With ωB97M-V//ωB97X-D3(BJ), we obtain for the gas-phase dissociative electron attachment e⁻ + TiPh(OMe)3 → Ti(OMe)3 + Ph⁻ (remark: not checked against measurements) a thermochemical threshold energy at 0 K of 1.65 eV.
With LC-ωPBE-D3(BJ)/SMD//B3LYP-D4, we obtain for Si nitride Si-N bond cleavage by H2F3⁻ (Si(NHSiH3)(NH2)2-NH2 cluster, aqueous phase) (3 further explicit waters, etchant at 1 mol/L, associative path) (remark: this method missed its lab check) a Gibbs energy of the reactant complex relative to the separated reactants (25 °C) of -6.4 kJ/mol, a Gibbs energy of the first transition state relative to the separated reactants (Si-F forms, 25 °C) of 15.9 kJ/mol, a Gibbs energy of the first intermediate relative to the separated reactants (adduct, 25 °C) of -44.5 kJ/mol, a Gibbs energy of the second intermediate relative to the separated reactants (adduct, 25 °C) of -44.4 kJ/mol, a Gibbs energy of the second transition state relative to the separated reactants (Si-N breaks and H transfer, 25 °C) of -15.7 kJ/mol and a Gibbs energy of the product complex relative to the separated reactants (25 °C) of -99.7 kJ/mol.
Calculations on an As dangling bond (backed by two Ga and one Al) with added NH2 near the interface of Al2O3 on As-terminated GaAs(001) (1.0 Å into the GaAs from interface 2, the lower As-terminated (001) face of GaAs against Al2O3) with hybrid DFT (HSE06) (remark: one site in one model; the passivant also bonds to other atoms; this method missed its lab check) yield an isotropic As-75 hyperfine coupling of the atom with the most spin (charge state +1) of 21.4 MHz.
With rev-vdW-DF2, we obtain for an ordered monolayer of the thiol C6H5F9S (R-SH → RS* + H*, R = 1H,1H,2H,2H-perfluorohexyl, H* on a surface anion) on bare rutile TiO2(110) (2.61 molecules per nm², 1 per cell) (remark: this kind of calculation missed its lab check; sensitive to the slab's thickness) a monolayer thickness (from the uncoated surface's top atom to the molecules', not counting H) of 7.0 Å.
Calculations on the reaction Zr* + en(g) → Zr(en)* (en = ethylenediamine) at the added Zr atom (originally bonded to 6 F) on β-ZrF4(100) with one added ZrF4 unit (1.54 nm² cell) with ωB97M-V//r2SCAN+rVV10 (remark: not checked against measurements) yield a reaction energy of the ligand's uptake of -3.22 eV.
With DD-RSH-CAM, we obtain for Ir_Nb in trigonal LiNbO3 (remark: spin-orbit coupling matters here, and is left out; less sure for a partly filled d or f shell; a charge may not be stable) a transition level above valence band (0/-1) of 3.22 eV, a transition level below conduction band (0/-1) of 2.97 eV, a transition level above valence band (-1/-2) of 3.55 eV, a transition level below conduction band (-1/-2) of 2.64 eV, a transition level above valence band (-2/-3) of 5.70 eV and a transition level below conduction band (-2/-3) of 0.50 eV.
Calculations on an O atom (of a hydroxyl; neighbours In at 2.16 Å (which has 5 O), In at 2.22 Å (5 O), Zn at 2.33 Å (5 O); H at 0.981 Å; 0.98 Å from the defect) at two interstitial H from a split H2 (charge 0; as one H on metal and a hydroxyl; the metals nearest to either H are Zn at 1.6 Å, In at 2.7 Å, In at 2.8 Å, Zn at 2.8 Å and In at 3.1 Å) in amorphous 2:1:2 indium-gallium-zinc oxide with DFT (r2SCAN) (remark: such values missed their lab check; a learned potential made the glass) yield a quadrupole coupling C_Q of ¹⁷O of -5.45 MHz and a field-gradient asymmetry η of 0.54.
Calculations on zinc diffusion by exchange with a vacancy in cubic intermetallic IrAl (Pm-3m) (on Al's site, paired with a vacancy of Al) with DFT (r2SCAN) yield a Bader charge of Zn (at the transition state) of 0.62 e, a magnetic moment of Zn (at the transition state) of 0 μB, a relaxation volume (at the transition state) of 0.3 Å³, a shortest Zn-Ir distance (at the transition state) of 2.59 Å and a shortest Zn-Al distance (at the transition state) of 2.96 Å.
With r2SCAN+rVV10, we obtain for the etch step *RuO + *F → RuOF(g) (the Ru is an adatom, and takes F from the terrace) on F-covered Ru(10-10) (4.4 F atoms per nm² on the terrace) (0.92 nm² cell) (remark: not checked against measurements; its electronic state is in doubt; r2SCAN+rVV10's magnetism here may be an artefact; the saddle may be that of another motion) an activation barrier of 0.15 eV and a reverse barrier (from the adsorbed products) of 0.18 eV.
With HSE06-D3(BJ)//r2SCAN+rVV10, we obtain for the reaction Hf* + 4 F* + 4 Si(CH3)3(OCH3)(g) → Hf vacancy + Hf(OCH3)4(g) + 4 SiF(CH3)3(g) at a top Hf atom (originally bonded to 6 F) on HfF4(-111) slab (1.78 nm² cell) (remark: r2SCAN+rVV10 missed its lab check on which materials etch) an overall reaction energy per atom removed of 2.46 eV.
Calculations on a 5-atom Sb cluster on bare TaC(100) (unreacted with the surface) with DFT-PBEsol (remark: the same calculation in r2SCAN+rVV10 missed its lab check) yield an energy of the heaped or upright form less the flat-lying form of 0.17 eV.
Calculations on the aqueous equilibrium [Pb(HSO4)(H2O)5]⁺ ⇌ [Pb(SO4)(H2O)3] + 2 H2O + H⁺ (ligand, in any protonation state: sulfate) with ωB97M-V/C-PCM//B3LYP-D4 with no outer waters and a literature proton hydration energy (remark: the same calculation in ωB97M-V/SMD missed its lab check) yield a pKa at 25 °C of -3.2.
With r2SCAN ΔSCF on r2SCAN+rVV10 geometries, we obtain for an O atom (bonded to N and Hf of the surface) of adsorbed atomic O on aminated (001) surface of monoclinic HfO2 with 3.8 bridging NH2 and 3.8 bridging OH groups per nm² (coverage 0.95 per nm²) (remark: not checked against measurements; the surface is metastable, as it has a lower form; at best metastable, as a reacted form is lower; a bond of the surface opens) a core-level O 1s binding-energy shift (relative to O bonded to 2 H in gaseous H2O) of -4.19 eV, an initial-state part of the O 1s shift (relative to O bonded to 2 H in gaseous H2O) of -0.82 eV and a final-state (screening) part of the O 1s shift (relative to O bonded to 2 H in gaseous H2O) of -3.37 eV.
With binary-encounter-Bethe (BEB) theory on G0W0 levels//ωB97X-D3(BJ), we obtain for gaseous Mo(PF3) (name: (trifluorophosphine)molybdenum) (remark: not checked against measurements; a ground state's spin is unsure) a peak total electron-impact ionization cross section of 13.9 Å² and an electron energy at the peak of the ionization cross section of 79 eV.
With DFT-PBEsol, we obtain for La-doped ferroelectric HfO2 (Pca21, 6.25% cation substitution, 1.56% of O sites vacant for charge compensation) with dopants filling adjacent (001) cation planes one after another (stress-free, Hf30La2O63 cell) (remark: not checked against measurements) a Hill bulk modulus of 203 GPa and a Hill shear modulus of 103 GPa.
With r2SCAN with half a core hole, we obtain for an O atom (neighbours Ga at 1.87 Å (which has 4 O), Ga at 1.97 Å (5 O), Ga at 1.99 Å (5 O)) in amorphous Ga2O3 (defect-free, quenched sample 1, 1 eV broadening, energy scale calibrated to ZnO's measured peak) (remark: not checked against measurements; a learned potential made the glass) a peak cross-section of the O K-edge absorption (1st of 3 peaks) of 1.18 Mb, a peak cross-section of the O K-edge absorption (2nd of 3 peaks) of 0.75 Mb and a peak cross-section of the O K-edge absorption (3rd of 3 peaks) of 1.06 Mb.
Calculations on the aqueous equilibrium [Sn(C2H6O7P2)(OH)(H2O)]⁻ ⇌ [Sn(C2H4O7P2)(H2O)2]²⁻ + H⁺ (ligand, in any protonation state: 1-hydroxyethane-1,1-diphosphonate) with r2SCAN-D4/SMD//B3LYP-D4 with no outer waters and a literature proton hydration energy (remark: the same calculation in ωB97M-V/SMD missed its lab check; the method's mean absolute error on like measurements is 4.0 log units) yield a pKa at 25 °C of 8.4.
With hybrid DFT (HSE06), we obtain for O vacancy with 2 added H atoms near the amorphous La2O3/amorphous SiO2 interface (0.5 Å into the amorphous La2O3 from interface 1) (remark: one site in one model; a nearby site is lower; a lower state of another sort isn't counted; includes a wider rearrangement of the stack; a lower structure may be missing; not checked against measurements) a binding energy (positive if bound) relative to 2 free H atoms (charge +2 before and after) of 6.10 eV.
Calculations on polar o-HfO2 co-doped on the cation sublattice with Mg (3.12%) and Nb (6.25%) (stress-free, one quasi-random Hf29Nb2MgO64 cell, single domain, axis 1 the long one and 3 along the polarization as counted from fluorite) with DFT (r2SCAN) (remark: not checked against measurements) yield a piezoelectric constant d33 of -1.5 pm/V, a piezoelectric constant d31 of -4.8 pm/V, a piezoelectric constant d32 of -1.7 pm/V, a piezoelectric constant d15 of -3.9 pm/V, a piezoelectric constant d24 of 7.0 pm/V and a piezoelectric constant d33,f of a clamped film (along c) of -3.29 pm/V.
Calculations on aqueous-phase scission of the gallium–oxygen bond in Ga(OH)F(H2O)-OGa(OH)2(H2O) (a molecular model for Ga2O3) by the HF2⁻ ion (3 further explicit waters, etchant at 1 mol/L, a path on which the metal first binds the new group) with ωB97M-V/C-PCM//B3LYP-D4 (remark: this method missed its lab check; includes the metal's uptake of water; the metal may hold too few waters; forms with a further bridge, which can be much lower, were left out) yield a Gibbs energy of the reactant complex relative to the separated reactants (25 °C) of -36.4 kJ/mol and a Gibbs energy of the first transition state relative to the separated reactants (Ga-F forms, 25 °C) of -7.8 kJ/mol.
With r2SCAN on r2SCAN+rVV10 geometries, we obtain for a C atom (bonded to O and 2 C, and to Co of the surface) of intact adsorbed acetone on clean Co(0001) (coverage 1.19 per nm²) a Bader charge of C (ground state) of 0.47 e, a Bader charge of C (with the core hole, counting its charge) of -0.52 e and an adsorbate's gain of Bader electrons with the core hole (which overstates the charge transfer) of 0.96.
Calculations on Na in an interstitial site at the coherent twin boundary with (111) twin plane in cubic BP (F-43m) (a rotation twin, charge +1) with r2SCAN (VASP) yield a shortest Na-B distance (on the lowest site in the fault) of 2.178 Å and a shortest Na-B distance (far from the fault) of 2.095 Å.
Calculations on Ga migration in bulk Rh with RPBE (remark: the same calculation in r2SCAN missed its lab check) yield a migration barrier of the pair of substitutional Ga and a vacancy on Rh sites of 1.54 eV.
Calculations on an extra Ag atom in amorphous HfSiO4 (charge +2, mean over cells' lowest sites) with DFT (r2SCAN) (remark: this method missed its lab check; a learned potential made the glass) yield a distance from Ag to its nearest atom of 2.15 Å.